O10PaTh4 [I4/m] by DFT-r2SCAN -> unsigned on-site spin magnetic moment (Pa, w/ SOC) 0.67 μB, net μ_spin (SOC) 0.91 μB per formula unit
SnTi6W [Amm2] by DFT-r2SCAN -> unsigned on-site spin magnetic moment (W, w/ SOC) 0.18 μB
C10H22I2N10NiS2 [P-1] by r2SCAN+rVV10 -> unsigned on-site spin magnetic moment (Ni, w/ SOC) 1.62 μB, net μ_spin (SOC) 2.00 μB per formula unit
Br9Cs3Na2Pu [P-3m1] by r2SCAN+rVV10 -> unsigned on-site spin magnetic moment (Pu, w/ SOC) 3.82 μB
Ir3MnSc2 [P63/mmc] by DFT-r2SCAN -> unsigned on-site spin magnetic moment (Mn, w/ SOC) 3.20 μB
Cl5Na2Np [Cmcm] by r2SCAN+rVV10 -> unsigned on-site spin magnetic moment (Np, w/ SOC) 3.52 μB, net μ_spin (SOC) 3.88 μB per formula unit
Al2CrPt9 [P4/mmm] by DFT-r2SCAN -> unsigned on-site spin magnetic moment (Cr, w/ SOC) 3.12 μB
CoCrF6Tl [Cm] by r2SCAN+U -> unsigned on-site spin magnetic moment (Co, w/ SOC) 2.64 μB, unsigned on-site spin magnetic moment (Cr, w/ SOC) 2.38 μB
Nb2S2Se4Ta [Cm] by r2SCAN+rVV10 -> unsigned on-site spin magnetic moment (Ta, w/ SOC) 0.00 μB
FFeI6Na4 [F-43m] by r2SCAN+U+rVV10 -> unsigned on-site spin magnetic moment (Fe, w/ SOC) 3.92 μB
ClF4Ir [P21] by r2SCAN+rVV10 -> unsigned on-site spin magnetic moment (Ir, w/ SOC) 0.72 μB
M-O4TaYb by DFT-r2SCAN -> unsigned on-site spin magnetic moment (Yb, w/ SOC) 0.87 μB, net μ_spin (SOC) 0.92 μB per formula unit
AsIrNaO6 [P-31c] by DFT-r2SCAN -> unsigned on-site spin magnetic moment (Ir, w/ SOC) 0.93 μB, unsigned on-site spin magnetic moment (O, w/ SOC) 0.16 μB
Mg2NiO6W [P21/c] by r2SCAN+U -> unsigned on-site spin magnetic moment (Ni, w/ SOC) 1.68 μB
Li2NaS4U [I-4m2] by DFT-r2SCAN -> unsigned on-site spin magnetic moment (U, w/ SOC) 1.07 μB
BiO4Yb [P2/c] by DFT-r2SCAN -> unsigned on-site spin magnetic moment (Yb, w/ SOC) 0.86 μB
Rb3Se6U2Zr [C2/m] by r2SCAN+rVV10 -> unsigned on-site spin magnetic moment (U, w/ SOC) 2.45 μB, unsigned on-site spin magnetic moment (Zr, w/ SOC) 0.54 μB
MnPdSb4 [P2/m] by DFT-r2SCAN -> unsigned on-site spin magnetic moment (Mn, w/ SOC) 3.45 μB
Ge4Nb3U2 [Pnma] by DFT-r2SCAN -> unsigned on-site spin magnetic moment (U, w/ SOC) 2.02 μB
CrHfZn4 [F-43m] by DFT-r2SCAN -> unsigned on-site spin magnetic moment (Hf, w/ SOC) 0.45 μB, unsigned on-site spin magnetic moment (Cr, w/ SOC) 3.12 μB, net μ_spin (SOC) 2.02 μB per formula unit
MnRhTe4 [P2/m] by r2SCAN+rVV10 -> unsigned on-site spin magnetic moment (Mn, w/ SOC) 3.63 μB
Au2Cl8Re [P-1] by r2SCAN+rVV10 -> unsigned on-site spin magnetic moment (Au, w/ SOC) 0.16 μB, unsigned on-site spin magnetic moment (Re, w/ SOC) 1.14 μB, net μ_spin (SOC) 1.36 μB per formula unit
AuMn2PtSb2 [R3m] by DFT-r2SCAN -> unsigned on-site spin magnetic moment (Mn, w/ SOC) 4.26 μB, unsigned on-site spin magnetic moment (Pt, w/ SOC) 0.16 μB, net μ_spin (SOC) 9.06 μB per formula unit
Tl3Sc2CrS6 [C2/m] by DFT-r2SCAN -> unsigned on-site spin magnetic moment (Cr, w/ SOC) 2.80 μB